Calculated properties

According to TASK, V_O–2H complex near the interface of a-Al2O3 on a-InGa3Zn2O8 (within non-crystalline Al2O3, 1.2 Å from interface no. 1) (remark: one site in one model; a metastable level in HSE06; the glass itself may hold the carrier; includes a wider rearrangement of the stack; the same calculation in HSE06 missed its lab check) has a (+1/0) charge transition level above the VBM of amorphous InGa3Zn2O8 of 1.99 eV.
At the DFT-HSE06 level, V_O with H and F added, near the amorphous HfO2/amorphous InGa3Zn2O8 interface (within non-crystalline InGa3Zn2O8, 0.7 Å from interface no. 1) (remark: one site in one model; a metastable level; the glass itself may hold the carrier; the passivant doesn't stay bonded at the defect; this method missed its lab check) shows a (+1/0) charge transition level above the VBM of amorphous InGa3Zn2O8 of 2.14 eV.